formula, space group, case, functional, impurity formation energy for a Fermi level at the center of the band gap [eV]
Be3Rh2I12, P622, Li on Be's site, "the study of a defect (r2SCAN+rVV10, against HSE06's band edges, with one trapped carrier's self-interaction removed)", 0.90
Cs3RbTlAl3S8, C2, Be on Al's site, "the study of a defect (r2SCAN, against HSE06's band edges, with one trapped carrier's self-interaction removed)", 0.58
cubic Ca3B2N4, "I213, No. 199", Na-for-Ca substitution (Na_Ca), "the study of a defect (r2SCAN, against HSE06's band edges, with one trapped carrier's self-interaction removed)", 2.88
tetragonal MgGa2SiN4, "I-42m, No. 121", Zn-for-Ga substitution (Zn_Ga), "the study of a defect (r2SCAN, against HSE06's band edges)", 1.28